Calculated properties

| Compound | Case | Functional | Nearest-neighbour Zr–F distance, charge state +1 [Å] | Displacement of Zr from the lattice site in charge state +1 [Å] | Nearest-neighbour Zr–F distance, charge state 0 [Å] | Displacement of Zr from the lattice site in charge state 0 [Å] | Nearest-neighbour Zr–F distance, charge state -1 [Å] | Displacement of Zr from the lattice site in charge state -1 [Å] |
|---|---|---|---|---|---|---|---|---|
| rhombohedral AlF3 | Zr-on-Al substitution (Zr(Al)) | hybrid DFT (HSE06) | 1.97 | 0.01 | 2.04 | 0.00 | 1.94 | 0.59 |